First-principles data

| formula | space group | system | method | ionization potential (IP) [eV] | expt. |
|---|---|---|---|---|---|
| cinnabar-type HgSe | - | (10-10) face, Se-terminated, with Hg beneath, from the bulk band edges | HSE06 hybrid DFT | 5.90 | HgSe (F-43m): ionisation energy = 5.8 eV (photoelectric threshold) |
| CdZn7Se8 | F-43m | (110) surface, ending in CdZn3Se4 over Se, from the bulk band edges | HSE06 hybrid DFT | 6.24 | - |
| BaCuTeF | P4/nmm | (102) face, CuF-terminated, with BaTe beneath, from the bulk band edges | HSE06 hybrid DFT | 4.12 | - |
| MgCd3O4 | P-43m | (110) surface, ending in O over 2 Cd, from the bulk band edges | r2SCAN meta-GGA | 6.04 | - |